Relaxed structures from a DFT study of Zr on Ga's site in GaAlSb2 (P-4m2)

They can include metastable forms and reference structures, such as a clean host or a free molecule. Learned potentials proposed many of the starting structures, and made any amorphous part.

A periodic cell (Al12Ga11Sb24Zr, charge +1), relaxed in r2SCAN+rVV10 with forces of up to 0.13 eV/Å left:
48
Lattice="-4.3383 -8.6766 -6.1288 4.3383 -8.6766 6.1288 -8.6766 4.3383 6.1288" pbc="T T T"
Zr -4.36 -8.657 -6.061
Al -6.558 -6.492 -3.035
Sb -2.194 -13.025 -1.525
Sb -6.501 -8.684 -1.539
Sb -2.17 -8.664 -1.541
Sb -6.516 -4.323 -1.524
Sb -2.178 -4.304 -1.513
Ga -4.332 -8.673 -0.016
Ga -4.348 -4.353 -0.003
Ga -8.642 -4.338 0.033
Sb -4.34 -10.842 1.492
Sb -0.024 -10.821 1.5
Sb -8.683 -6.527 1.51
Sb -4.347 -6.515 1.505
Sb -0.019 -6.532 1.498
Sb -8.684 -2.156 1.515
Sb -4.356 -2.184 1.503
Sb -0.004 -14.985 1.613
Sb -0.012 -2.338 1.599
Al -2.188 -10.852 3.046
Al -6.507 -10.819 3.018
Al -6.512 -6.506 3.046
Al -2.185 -6.502 3.045
Al -6.514 -2.177 3.049
Al -10.82 -6.516 3.089
Al -2.227 -2.198 3.093
Al -10.812 -2.132 3.096
Sb -6.426 -13.02 4.533
Sb 2.041 -8.672 4.528
Sb -6.502 -8.675 4.576
Sb -2.204 -8.679 4.562
Sb -2.205 -4.362 4.612
Sb -6.516 -4.343 4.58
Sb -6.494 -0.007 4.575
Ga -4.346 -8.681 6.109
Ga -0.086 -8.69 6.133
Ga -8.683 -8.599 6.06
Ga -4.368 -4.354 6.127
Ga -8.675 -4.338 6.1
Ga -0.029 -4.335 6.12
Ga -8.665 -0.068 6.07
Ga -4.336 -0.009 6.109
Sb -4.356 -6.523 7.632
Sb -0.008 -6.511 7.624
Sb -4.347 -2.178 7.626
Al -6.528 -6.532 9.145
Al -2.176 -6.541 9.148
Al -6.522 -2.131 9.145

A periodic cell (Al12Ga11Sb24Zr, charge -1), relaxed in r2SCAN+rVV10 with forces of up to 0.19 eV/Å left:
48
Lattice="-4.3383 -8.6766 -6.1288 4.3383 -8.6766 6.1288 -8.6766 4.3383 6.1288" pbc="T T T"
Al -2.231 -10.84 -3.14
Al -2.222 -6.467 -3.114
Al -6.584 -6.375 -3.008
Sb -2.245 -13.011 -1.616
Sb -6.511 -8.687 -1.621
Sb -2.23 -8.664 -1.601
Sb -2.217 -4.298 -1.589
Sb -6.492 -4.256 -1.463
Ga -0.06 -8.658 -0.058
Ga -4.385 -8.698 -0.025
Ga -4.315 -4.351 0.023
Ga -8.65 -4.313 0.032
Ga -2.927 -0.051 0.998
Sb -0.122 -10.838 1.424
Sb -0.113 -6.481 1.429
Sb -0.1 -14.965 1.539
Sb -4.349 -10.866 1.515
Sb -8.703 -6.526 1.485
Sb -4.338 -6.536 1.515
Sb -0.104 -2.265 1.494
Sb -8.716 -2.129 1.501
Sb -4.354 -2.235 1.576
Al -6.53 -6.522 3.026
Al -6.527 -10.88 3.053
Al -2.205 -10.744 3.119
Al -2.198 -6.637 3.125
Al -2.218 -2.326 3.131
Al -6.55 -2.171 3.054
Sb 1.77 -8.654 4.268
Sb -6.479 -8.687 4.557
Sb -6.554 -4.352 4.574
Sb -6.503 0.001 4.573
Sb -6.506 -13.035 4.652
Sb -2.198 -4.446 4.661
Sb -1.884 -8.694 4.759
Ga -4.225 -8.682 5.995
Ga -8.714 -8.598 5.982
Zr 3.947 -8.592 6.028
Ga -8.711 -0.019 6.026
Ga -4.392 -4.375 6.13
Ga -0.007 -4.374 6.144
Ga -4.311 -0.014 6.079
Sb -4.371 -6.556 7.612
Sb -4.348 -2.176 7.608
Sb -0.025 -6.515 7.67
Al -6.598 -6.551 9.03
Al -6.586 -2.094 9.022
Al -2.203 -6.499 9.179

A periodic cell (Al12Ga11Sb24Zr, charge -1, atomic moments summing to 1.1 μB), relaxed in r2SCAN+rVV10 with forces of up to 0.13 eV/Å left:
48
Lattice="-4.3383 -8.6766 -6.1288 4.3383 -8.6766 6.1288 -8.6766 4.3383 6.1288" pbc="T T T"
Al -2.148 -10.881 -3.026
Al -6.515 -6.474 -3.019
Sb -2.145 -8.663 -1.556
Sb -2.163 -13.056 -1.527
Sb -6.504 -8.674 -1.522
Sb -6.481 -4.313 -1.49
Sb -2.132 -4.294 -1.499
Ga -0.012 -13.03 0.002
Ga -8.667 -8.684 0.008
Ga -4.307 -8.655 -0.033
Ga -0.01 -8.673 -0.002
Ga -8.644 -4.326 0.01
Ga -4.303 -4.328 0.015
Sb -0.027 -10.853 1.468
Sb -4.309 -10.824 1.47
Sb -8.677 -6.51 1.523
Sb -4.336 -6.508 1.52
Sb -0.028 -6.501 1.474
Sb -8.677 -2.158 1.529
Sb -4.329 -2.164 1.535
Sb 0.009 -2.251 1.634
Sb 0.017 -15.068 1.651
Al 2.122 -10.879 3.007
Al -6.459 -10.84 3.019
Al 2.119 -6.503 3.014
Al -2.167 -10.852 3.056
Al -6.511 -6.515 3.066
Al -2.168 -6.511 3.064
Al -6.504 -2.164 3.068
Al -2.173 -2.203 3.113
Al -10.811 -2.108 3.11
Sb -6.376 -13.019 4.5
Sb 2.002 -8.698 4.468
Sb -6.529 -8.691 4.585
Sb -2.22 -8.687 4.592
Sb -2.201 -4.367 4.636
Sb -6.516 -4.341 4.599
Sb -6.491 0.007 4.596
Ga -4.373 -8.678 6.121
Ga -0.053 -8.701 6.104
Zr 4.309 -8.654 6.107
Ga 0.003 -4.348 6.119
Ga -8.649 0.023 6.148
Ga -4.363 -4.355 6.155
Sb 0.034 -6.536 7.617
Sb -4.343 -6.527 7.659
Sb -4.342 -2.175 7.658
Al -2.121 -6.523 9.152

A periodic cell (Al12Ga11Sb24Zr, charge -3, atomic moments summing to 0.9 μB), relaxed in r2SCAN+rVV10 with forces of up to 0.17 eV/Å left:
48
Lattice="-4.3383 -8.6766 -6.1288 4.3383 -8.6766 6.1288 -8.6766 4.3383 6.1288" pbc="T T T"
Al -2.26 -10.839 -3.158
Al -2.286 -6.515 -3.123
Al -6.461 -6.377 -3.052
Sb -2.191 -13.011 -1.607
Sb -6.48 -8.657 -1.606
Sb -2.152 -8.687 -1.555
Sb -2.191 -4.349 -1.557
Sb -6.526 -4.265 -1.471
Ga -0.053 -13.013 -0.021
Ga -4.334 -8.675 -0.025
Ga -0.032 -4.356 0.023
Ga -8.764 -4.301 -0.028
Ga -4.334 -4.303 0.022
Ga 0 -8.701 0.066
Sb -0.079 -15.244 1.377
Sb -0.069 -2.082 1.36
Sb -4.258 -10.858 1.477
Sb -8.694 -6.496 1.48
Sb -4.289 -6.507 1.515
Sb -8.747 -2.14 1.523
Sb 0.067 -10.91 1.553
Sb 0.111 -6.495 1.563
Sb -4.355 -2.241 1.656
Al -6.433 -10.883 3.017
Al -6.502 -6.51 3.024
Al -2.13 -10.765 3.102
Al -2.114 -6.634 3.106
Al -2.111 -2.267 3.082
Al -6.577 -2.162 3.086
Sb 1.04 -8.675 4.158
Sb -6.567 -8.69 4.544
Sb -6.655 -12.973 4.632
Sb -6.537 -4.351 4.596
Sb -2.13 -4.42 4.607
Sb -6.542 0.03 4.579
Sb -2.088 -8.706 4.782
Zr 3.492 -8.648 5.521
Ga -4.39 -8.684 6.036
Ga -4.318 0.025 6.045
Ga -4.322 -4.353 6.091
Ga 0.037 -4.39 6.127
Ga 1.235 -8.698 6.985
Sb -4.328 -6.526 7.604
Sb -4.258 -2.151 7.566
Sb 0.006 -6.464 7.743
Al -2.185 -6.437 9.209
Al -6.368 -6.451 9.282
Al -6.284 -2.252 9.283

A periodic cell (Al12Ga11Sb24Zr, charge -2, atomic moments summing to 0.5 μB), relaxed in r2SCAN+rVV10 with forces of up to 0.21 eV/Å left:
48
Lattice="-4.3383 -8.6766 -6.1288 4.3383 -8.6766 6.1288 -8.6766 4.3383 6.1288" pbc="T T T"
Al -2.249 -10.844 -3.14
Al -2.25 -6.501 -3.101
Al -6.498 -6.377 -3.014
Sb -2.219 -13.025 -1.615
Sb -6.482 -8.67 -1.589
Sb -2.189 -8.686 -1.57
Sb -2.201 -4.313 -1.583
Sb -6.49 -4.256 -1.46
Ga -0.071 -13.042 -0.057
Ga -8.644 -8.663 -0.054
Ga -4.345 -8.691 -0.005
Ga -0.038 -8.684 0.002
Ga -8.673 -4.308 0.029
Ga -4.308 -4.332 0.033
Ga -0.042 -4.29 -0.034
Ga -3.014 -0.064 0.853
Sb -0.042 -6.458 1.447
Sb -0.077 -2.091 1.431
Sb -0.076 -15.195 1.468
Sb -4.301 -10.87 1.511
Sb -0.058 -10.898 1.453
Sb -8.693 -6.511 1.503
Sb -4.312 -6.526 1.532
Sb -8.732 -2.125 1.522
Sb -4.331 -2.245 1.636
Al -6.48 -10.87 3.044
Al -6.515 -6.515 3.044
Al -2.16 -10.743 3.125
Al -2.151 -6.628 3.127
Al -2.136 -2.286 3.123
Al -6.557 -2.153 3.07
Sb 1.322 -8.662 4.15
Sb -6.551 -8.687 4.57
Sb -2.156 -4.426 4.647
Sb -6.546 -4.34 4.589
Sb -6.516 0.02 4.591
Sb -6.534 -13.004 4.651
Sb -1.989 -8.687 4.796
Zr 3.729 -8.625 5.681
Ga -4.325 -8.68 6.009
Ga -4.359 -4.361 6.116
Ga 0.025 -4.393 6.145
Sb -4.348 -6.539 7.619
Sb -4.303 -2.163 7.596
Sb 0.019 -6.508 7.712
Al -6.533 -6.531 9.098
Al -6.504 -2.133 9.073
Al -2.178 -6.477 9.191

A periodic cell (Al12Ga11Sb24Zr, atomic moments summing to 0.6 μB), relaxed in r2SCAN+rVV10 with forces of up to 0.12 eV/Å left:
48
Lattice="-4.3383 -8.6766 -6.1288 4.3383 -8.6766 6.1288 -8.6766 4.3383 6.1288" pbc="T T T"
Al -6.538 -6.487 -3.043
Sb -2.167 -8.665 -1.552
Sb -2.187 -13.035 -1.532
Sb -6.505 -8.681 -1.541
Sb -6.487 -4.323 -1.519
Sb -2.152 -4.305 -1.52
Ga -0.021 -12.974 -0.028
Ga -4.329 -8.667 -0.024
Ga -8.626 -4.334 0.013
Ga -4.32 -4.335 -0.004
Sb -4.332 -10.835 1.483
Sb -0.033 -10.828 1.486
Sb -8.678 -6.519 1.512
Sb -4.347 -6.508 1.505
Sb -0.031 -6.527 1.481
Sb -8.682 -2.161 1.519
Sb -4.35 -2.17 1.513
Sb 0.003 -15.032 1.609
Sb -0.003 -2.296 1.602
Al 2.129 -10.87 3.014
Al -6.494 -10.829 3.02
Al 2.128 -6.488 3.016
Al -2.184 -10.848 3.053
Al -10.825 -6.525 3.086
Al -6.513 -6.511 3.052
Al -2.184 -6.513 3.05
Al -6.513 -2.171 3.056
Al -2.203 -2.199 3.089
Al -10.819 -2.129 3.091
Sb -6.38 -13.015 4.525
Sb 1.993 -8.682 4.502
Sb -6.531 -8.68 4.579
Sb -2.238 -8.681 4.584
Sb -2.206 -4.364 4.612
Sb -6.522 -4.342 4.585
Sb -6.498 -0.004 4.587
Ga -4.382 -8.678 6.121
Ga -0.092 -8.688 6.114
Zr 4.306 -8.661 6.123
Ga -4.368 -4.353 6.133
Ga -8.688 -4.34 6.107
Ga -0.02 -4.342 6.116
Ga -8.663 -0.029 6.113
Ga -4.334 -0.009 6.119
Sb -4.356 -6.518 7.647
Sb -0.003 -6.52 7.626
Sb -4.352 -2.179 7.641
Al -2.162 -6.53 9.159

A periodic cell (Al24Ga23Sb48Zr, charge +1), relaxed in r2SCAN+rVV10 with forces of up to 0.11 eV/Å left:
96
Lattice="8.6766 0 -12.2576 4.3383 13.0149 -6.1288 8.6766 4.3383 12.2576" pbc="T T T"
Sb 10.838 8.665 -13.758
Sb 10.847 13.021 -13.772
Sb 15.177 13.021 -13.77
Zr 8.665 0.008 -12.237
Ga 13.014 8.68 -12.244
Ga 13.013 13.017 -12.243
Sb 8.678 6.545 -10.713
Sb 13.018 6.51 -10.728
Sb 13.016 10.849 -10.729
Sb 8.69 10.85 -10.742
Sb 17.333 15.18 -10.75
Sb 8.68 2.333 -10.649
Al 10.854 6.522 -9.186
Al 10.849 10.855 -9.189
Al 15.184 10.854 -9.191
Al 10.887 2.198 -9.144
Sb 6.521 8.673 -7.652
Sb 10.845 8.692 -7.651
Sb 15.185 8.687 -7.653
Sb 6.635 13.021 -7.716
Sb 10.875 13.025 -7.652
Sb 6.508 4.36 -7.633
Sb 10.851 4.368 -7.627
Sb 15.188 13.019 -7.649
Ga 8.678 4.342 -6.112
Ga 13.025 4.352 -6.115
Ga 8.685 8.676 -6.124
Ga 13.017 8.697 -6.139
Ga 8.753 13.024 -6.087
Ga 13.03 13.023 -6.118
Ga 17.349 13.012 -6.127
Sb 4.351 2.175 -4.616
Sb 8.674 2.172 -4.598
Sb 4.34 6.483 -4.593
Sb 8.674 6.514 -4.598
Sb 12.999 6.532 -4.616
Sb 8.685 10.84 -4.596
Sb 17.345 10.847 -4.607
Sb 13.011 10.853 -4.607
Sb 13.008 15.192 -4.602
Sb 17.339 15.175 -4.599
Sb 4.337 10.703 -4.523
Al 6.507 2.181 -3.058
Al 10.842 2.17 -3.059
Al 6.512 6.515 -3.055
Al 10.842 6.523 -3.058
Al 15.172 6.558 -3.099
Al 10.853 10.85 -3.054
Al 15.177 10.861 -3.07
Al 19.513 10.861 -3.072
Al 15.17 15.191 -3.058
Al 6.544 10.837 -3.021
Al 19.48 15.172 -3.023
Sb 15.039 4.346 -1.6
Sb 6.503 4.346 -1.519
Sb 10.803 4.346 -1.532
Sb 2.178 4.358 -1.528
Sb 6.514 8.669 -1.498
Sb 10.838 8.684 -1.514
Sb 15.171 8.696 -1.524
Sb 10.844 13.021 -1.523
Sb 15.178 13.022 -1.523
Ga 8.657 4.346 0.015
Ga 12.924 4.338 0.034
Ga 4.342 4.351 0.003
Ga 8.681 8.675 0.019
Ga 13.006 8.688 0.003
Ga 17.351 8.777 -0.036
Ga 8.678 13.009 -0.005
Ga 13.011 13.013 -0.004
Ga 17.341 13.027 0
Sb 4.349 2.19 1.534
Sb 8.674 6.509 1.535
Sb 13.003 6.52 1.526
Sb 8.673 10.85 1.525
Sb 13.009 10.852 1.524
Sb 13.011 15.186 1.513
Al 10.828 15.151 3.027
Al 15.191 15.154 3.031
Al 6.514 2.18 3.079
Al 6.507 6.516 3.073
Al 10.839 6.514 3.073
Al 15.143 6.529 3.103
Al 10.841 10.844 3.06
Al 15.175 10.846 3.061
Sb 10.85 4.345 4.606
Sb 6.508 4.35 4.613
Sb 10.842 8.683 4.608
Sb 10.835 13.01 4.602
Ga 8.681 4.341 6.122
Ga 13.011 4.343 6.129
Ga 8.674 8.684 6.124
Ga 13.008 8.675 6.126
Ga 13.014 12.936 6.094
Sb 8.676 6.51 7.642
Al 10.854 6.55 9.16

A periodic cell (Al24Ga23Sb48Zr, charge -1, atomic moments summing to 1.1 μB), relaxed in r2SCAN+rVV10:
96
Lattice="8.6766 0 -12.2576 4.3383 13.0149 -6.1288 8.6766 4.3383 12.2576" pbc="T T T"
Al 10.841 10.813 -15.3
Sb 10.836 8.655 -13.766
Sb 10.851 13.016 -13.798
Sb 15.172 13.008 -13.812
Ga 8.681 8.684 -12.262
Ga 13.018 8.671 -12.254
Ga 13.018 13.015 -12.271
Ga 8.673 4.393 -12.241
Sb 8.694 10.846 -10.766
Sb 17.335 15.158 -10.767
Sb 13.016 6.504 -10.727
Sb 8.673 6.551 -10.727
Sb 13.025 10.848 -10.74
Sb 8.68 2.307 -10.645
Al 6.501 2.205 -9.169
Al 10.856 2.211 -9.165
Al 6.511 6.523 -9.189
Al 10.844 6.518 -9.19
Al 6.543 10.843 -9.221
Al 10.848 10.865 -9.209
Al 15.194 10.851 -9.196
Sb 6.506 8.688 -7.654
Sb 10.833 8.7 -7.671
Sb 15.189 8.684 -7.652
Sb 6.635 13.019 -7.741
Sb 10.895 13.022 -7.652
Sb 15.212 13.021 -7.652
Sb 6.498 4.366 -7.64
Sb 10.874 4.366 -7.623
Ga 12.998 8.707 -6.159
Ga 4.354 0.004 -6.139
Ga 4.345 4.342 -6.133
Ga 8.681 4.346 -6.131
Ga 13.029 4.358 -6.1
Ga 4.343 8.636 -6.115
Ga 8.673 8.683 -6.132
Ga 8.724 13.017 -6.145
Ga 13.049 13.023 -6.131
Ga 17.376 13.017 -6.128
Sb 4.357 2.182 -4.637
Sb 8.681 2.17 -4.615
Sb 4.333 6.478 -4.601
Sb 8.672 6.514 -4.604
Sb 13 6.557 -4.625
Sb 8.68 10.848 -4.606
Sb 17.355 10.848 -4.603
Sb 13.019 10.855 -4.609
Sb 13.016 15.187 -4.6
Sb 17.357 15.184 -4.604
Sb 4.338 10.727 -4.528
Al 2.205 2.179 -3.094
Al 6.51 2.17 -3.073
Al 10.846 2.174 -3.068
Al 2.171 6.499 -3.059
Al 6.502 6.51 -3.061
Al 10.841 6.514 -3.063
Al 15.151 6.526 -3.087
Al 10.847 10.844 -3.067
Al 15.184 10.842 -3.061
Al 15.191 15.185 -3.065
Al 6.514 10.803 -3.049
Sb 15.044 4.336 -1.624
Sb 2.156 4.333 -1.523
Sb 6.478 4.336 -1.527
Sb 10.79 4.342 -1.522
Sb 6.533 8.659 -1.492
Sb 10.85 8.678 -1.514
Sb 15.187 8.679 -1.52
Sb 10.847 13.013 -1.525
Sb 15.182 13.015 -1.525
Ga 4.318 4.335 0.003
Ga 8.634 4.335 -0.001
Ga 12.962 4.334 -0.017
Zr 17.344 4.354 -0.009
Ga 8.69 8.66 0.026
Ga 13.022 8.673 0.006
Ga 8.652 12.999 -0.033
Ga 13.016 13.017 0.005
Sb 4.337 2.168 1.527
Sb 8.683 6.492 1.543
Sb 13.019 6.501 1.524
Sb 8.684 10.847 1.519
Sb 13.018 10.846 1.526
Sb 13.017 15.181 1.532
Al 10.811 15.169 3.032
Al 6.504 2.173 3.067
Al 6.508 6.507 3.075
Al 10.859 6.503 3.071
Al 10.849 10.85 3.069
Sb 6.514 4.34 4.62
Sb 10.853 4.337 4.61
Sb 10.845 8.677 4.606
Sb 10.859 13.017 4.602
Ga 8.686 4.336 6.141
Ga 8.68 8.671 6.138
Sb 8.676 6.506 7.663

A periodic cell (Al24Ga23Sb48Zr, atomic moments summing to 0.6 μB), relaxed in r2SCAN+rVV10:
96
Lattice="8.6766 0 -12.2576 4.3383 13.0149 -6.1288 8.6766 4.3383 12.2576" pbc="T T T"
Sb 10.838 8.666 -13.769
Sb 10.853 13.016 -13.791
Sb 15.172 13.013 -13.799
Ga 13.019 8.677 -12.259
Ga 13.016 13.014 -12.259
Sb 17.334 15.167 -10.755
Sb 8.68 2.318 -10.664
Sb 13.016 6.511 -10.73
Sb 8.675 6.562 -10.724
Sb 13.022 10.845 -10.737
Sb 8.691 10.855 -10.747
Al 10.869 2.199 -9.167
Al 6.506 6.517 -9.193
Al 10.848 6.524 -9.191
Al 6.528 10.834 -9.211
Al 10.853 10.859 -9.198
Al 15.191 10.85 -9.194
Sb 10.843 8.695 -7.657
Sb 6.65 13.023 -7.711
Sb 10.904 13.023 -7.652
Sb 15.207 13.019 -7.652
Sb 6.501 4.357 -7.644
Sb 10.867 4.364 -7.635
Sb 6.515 8.678 -7.65
Sb 15.188 8.684 -7.649
Ga 4.347 0.004 -6.135
Ga 8.682 4.341 -6.133
Ga 13.027 4.352 -6.107
Ga 4.344 8.607 -6.133
Ga 8.682 8.679 -6.127
Ga 13.011 8.701 -6.143
Ga 8.758 13.023 -6.12
Ga 13.051 13.026 -6.123
Ga 17.366 13.013 -6.126
Sb 4.353 2.171 -4.619
Sb 8.678 2.171 -4.613
Sb 4.336 6.466 -4.603
Sb 8.673 6.509 -4.607
Sb 13 6.541 -4.616
Sb 8.689 10.847 -4.603
Sb 17.349 10.847 -4.601
Sb 13.017 10.857 -4.606
Sb 13.013 15.193 -4.599
Sb 17.344 15.182 -4.605
Sb 4.339 10.708 -4.542
Al 2.189 2.194 -3.084
Al 6.513 2.173 -3.066
Al 10.841 2.171 -3.064
Al 6.505 6.509 -3.065
Al 10.838 6.518 -3.062
Al 15.16 6.539 -3.08
Al 10.852 10.847 -3.058
Al 19.52 10.846 -3.066
Al 15.18 10.854 -3.06
Al 15.181 15.188 -3.059
Al 6.529 10.823 -3.048
Al 19.501 15.166 -3.046
Sb 15.028 4.34 -1.595
Sb 2.162 4.347 -1.521
Sb 6.481 4.34 -1.525
Sb 10.779 4.344 -1.529
Sb 6.525 8.665 -1.506
Sb 10.847 8.68 -1.514
Sb 15.18 8.691 -1.517
Sb 10.848 13.017 -1.519
Sb 15.178 13.022 -1.517
Ga 4.325 4.343 0.005
Ga 8.632 4.341 0.004
Ga 12.925 4.338 0
Zr 17.342 4.344 -0.004
Ga 8.685 8.668 0.018
Ga 13.014 8.678 0.009
Ga 17.349 8.761 0.003
Ga 8.661 13.005 -0.022
Ga 13.013 13.019 0.012
Ga 17.352 13.038 -0.003
Sb 4.348 2.178 1.531
Sb 8.676 6.502 1.536
Sb 13.005 6.507 1.527
Sb 8.678 10.848 1.519
Sb 13.012 10.847 1.529
Sb 13.014 15.191 1.533
Al 10.82 15.162 3.039
Al 6.511 2.177 3.077
Al 6.507 6.513 3.073
Al 10.844 6.508 3.074
Al 15.163 6.53 3.084
Al 10.841 10.845 3.066
Sb 6.512 4.347 4.617
Sb 10.85 4.341 4.611
Sb 10.84 8.677 4.61
Sb 10.85 13.011 4.605
Ga 8.682 4.34 6.135
Ga 8.676 8.673 6.14
Ga 13.014 8.664 6.124
Sb 8.673 6.504 7.664

A periodic cell (Al12Ga11Sb24Zr, charge -1, net moment 2 μB), relaxed in HSE06:
48
Lattice="-4.3383 -8.6766 -6.1288 4.3383 -8.6766 6.1288 -8.6766 4.3383 6.1288" pbc="T T T"
Al -2.155 -10.884 -3.03
Al -6.509 -6.473 -3.032
Al -2.142 -6.445 -3.02
Sb -2.151 -8.664 -1.564
Sb -2.161 -13.054 -1.525
Sb -6.498 -8.67 -1.532
Sb -6.495 -4.319 -1.494
Sb -2.129 -4.291 -1.502
Ga -0.017 -13.038 0.012
Ga -8.666 -8.683 0.002
Ga -4.308 -8.658 -0.03
Ga -0.013 -8.671 -0.005
Ga -8.658 -4.323 0.009
Ga -4.308 -4.326 0.006
Sb -4.312 -10.827 1.48
Sb -0.023 -10.85 1.47
Sb -8.679 -6.511 1.526
Sb -4.339 -6.504 1.52
Sb -0.02 -6.502 1.481
Sb -8.683 -2.152 1.53
Sb -4.325 -2.166 1.537
Sb 0.022 -15.09 1.643
Sb 0.01 -2.239 1.629
Al 2.124 -10.871 3.015
Al -6.466 -10.847 3.023
Al 2.126 -6.509 3.024
Al -2.165 -10.852 3.057
Al -6.512 -6.516 3.067
Al -2.169 -6.513 3.062
Al -6.506 -2.161 3.064
Al -2.166 -2.201 3.107
Sb -6.393 -13.015 4.508
Sb 2.035 -8.698 4.475
Sb -6.536 -8.695 4.585
Sb -2.21 -8.686 4.594
Sb -2.205 -4.367 4.629
Sb -6.513 -4.338 4.595
Sb -6.498 0.007 4.596
Ga -4.373 -8.674 6.118
Ga -0.03 -8.699 6.095
Zr 4.314 -8.656 6.106
Ga -0.001 -4.348 6.119
Ga -4.363 -4.363 6.158
Ga -8.655 0.028 6.152
Sb 0.029 -6.535 7.619
Sb -4.341 -6.532 7.672
Sb -4.343 -2.175 7.657
Al -2.12 -6.515 9.162

A periodic cell (Al12Ga11Sb24Zr, net moment 1 μB), relaxed in HSE06 with forces of up to 0.10 eV/Å left:
48
Lattice="-4.3383 -8.6766 -6.1288 4.3383 -8.6766 6.1288 -8.6766 4.3383 6.1288" pbc="T T T"
Al -6.534 -6.492 -3.043
Sb -2.167 -8.665 -1.559
Sb -2.186 -13.036 -1.539
Sb -6.508 -8.683 -1.545
Sb -6.482 -4.325 -1.525
Sb -2.152 -4.31 -1.528
Ga -0.024 -12.989 -0.02
Ga -4.331 -8.664 -0.028
Ga -0.015 -8.678 -0.015
Ga -8.625 -4.328 0.014
Ga -4.318 -4.337 0.001
Sb -4.334 -10.83 1.486
Sb -0.031 -10.835 1.491
Sb -8.68 -6.515 1.515
Sb -4.344 -6.511 1.514
Sb -0.031 -6.519 1.487
Sb -8.679 -2.158 1.525
Sb -4.348 -2.168 1.52
Sb -0.001 -15.073 1.601
Sb -0.001 -2.268 1.599
Al 2.131 -10.873 3.014
Al -6.492 -10.824 3.021
Al 2.13 -6.487 3.016
Al -2.184 -10.848 3.052
Al -10.825 -6.524 3.085
Al -6.514 -6.51 3.051
Al -2.182 -6.514 3.054
Al -6.511 -2.168 3.059
Al -2.199 -2.194 3.086
Al -10.822 -2.134 3.085
Sb -6.382 -13.013 4.516
Sb 2.002 -8.684 4.497
Sb -6.533 -8.678 4.576
Sb -2.237 -8.683 4.582
Sb -2.205 -4.36 4.604
Sb -6.527 -4.342 4.58
Sb -6.497 -0.001 4.583
Ga -4.385 -8.674 6.125
Ga -0.088 -8.686 6.118
Zr 4.312 -8.67 6.096
Ga -4.371 -4.348 6.131
Ga -0.021 -4.342 6.117
Ga -8.664 -0.017 6.116
Ga -4.335 -0.01 6.123
Sb -0.001 -6.521 7.631
Sb -4.349 -2.179 7.649
Sb -4.356 -6.511 7.652
Al -2.16 -6.529 9.159

A periodic cell (Al12Ga11Sb24Zr, charge -3, net moment 2 μB), relaxed in HSE06 with forces of up to 0.16 eV/Å left:
48
Lattice="-4.3383 -8.6766 -6.1288 4.3383 -8.6766 6.1288 -8.6766 4.3383 6.1288" pbc="T T T"
Al -2.234 -10.865 -3.107
Al -2.234 -6.48 -3.101
Al -6.477 -6.387 -3.04
Sb -2.226 -13.055 -1.588
Sb -6.505 -8.662 -1.598
Sb -2.177 -8.676 -1.573
Sb -2.193 -4.304 -1.566
Sb -6.494 -4.256 -1.485
Ga -0.089 -13.088 -0.025
Ga -4.352 -8.668 -0.028
Ga -0.032 -8.687 0.017
Ga -8.692 -4.3 -0.005
Ga -4.329 -4.3 0.031
Ga -0.043 -4.272 0.003
Sb -0.069 -10.92 1.45
Sb -0.046 -15.248 1.472
Sb -4.305 -10.84 1.496
Sb -8.697 -6.503 1.502
Sb -4.315 -6.505 1.526
Sb -0.041 -6.461 1.47
Sb -8.716 -2.122 1.512
Sb -0.043 -2.079 1.468
Sb -4.33 -2.206 1.617
Al -6.52 -6.522 3.042
Al -6.47 -10.875 3.052
Al -2.17 -10.73 3.12
Al -2.163 -6.64 3.135
Al -2.132 -2.271 3.105
Al -6.54 -2.153 3.063
Sb 1.362 -8.706 4.136
Sb -6.551 -12.988 4.643
Sb -6.577 -8.69 4.576
Sb -2.178 -4.421 4.633
Sb -6.547 -4.344 4.585
Sb -6.532 0.023 4.587
Sb -1.984 -8.695 4.794
Zr 3.738 -8.662 5.707
Ga -4.321 -8.686 5.977
Ga -4.367 -4.371 6.128
Ga -4.323 0.008 6.079
Ga -0.007 -4.377 6.15
Ga 1.36 -8.684 6.96
Sb -4.331 -6.561 7.62
Sb -4.31 -2.165 7.613
Sb 0.013 -6.489 7.713
Al -6.541 -6.567 9.058
Al -6.515 -2.154 9.088
Al -2.161 -6.451 9.211

A periodic cell (Al12Ga11Sb24Zr, charge -2, net moment 1 μB), relaxed in HSE06:
48
Lattice="-4.3383 -8.6766 -6.1288 4.3383 -8.6766 6.1288 -8.6766 4.3383 6.1288" pbc="T T T"
Al -2.2 -10.865 -3.089
Al -2.208 -6.433 -3.082
Al -6.574 -6.365 -3.013
Sb -2.222 -13.034 -1.58
Sb -6.52 -8.672 -1.625
Sb -2.203 -8.654 -1.598
Sb -2.217 -4.273 -1.56
Sb -6.527 -4.24 -1.47
Ga -4.376 -8.677 -0.045
Ga -0.053 -8.673 -0.03
Ga -8.707 -4.302 0.014
Ga -4.351 -4.32 0.024
Ga -2.909 -0.043 0.9
Sb -0.117 -10.859 1.449
Sb -0.103 -6.479 1.439
Sb -4.351 -10.851 1.483
Sb -8.71 -6.518 1.487
Sb -4.345 -6.52 1.507
Sb -8.727 -2.12 1.499
Sb -0.072 -15.02 1.594
Sb -0.06 -2.28 1.575
Sb -4.357 -2.206 1.573
Al -6.52 -10.882 3.023
Al -6.535 -6.535 3.021
Al -6.553 -2.179 3.042
Al -2.227 -10.732 3.108
Al -2.205 -6.633 3.115
Al -2.213 -2.303 3.123
Sb 1.845 -8.653 4.248
Sb -6.519 -13.024 4.589
Sb -6.518 -8.705 4.553
Sb -6.56 -4.362 4.566
Sb -2.209 -4.439 4.646
Sb -6.525 0.002 4.559
Sb -1.912 -8.69 4.742
Ga -8.719 -8.654 6.049
Ga -4.251 -8.688 5.963
Zr 3.987 -8.64 6.061
Ga -4.394 -4.39 6.13
Ga -0.021 -4.385 6.142
Ga -8.717 0.012 6.06
Ga -4.324 -0.007 6.069
Sb -4.376 -6.581 7.605
Sb -4.355 -2.173 7.595
Sb -0.013 -6.525 7.662
Al -6.588 -6.538 9.042
Al -6.578 -2.101 9.032
Al -2.188 -6.498 9.156
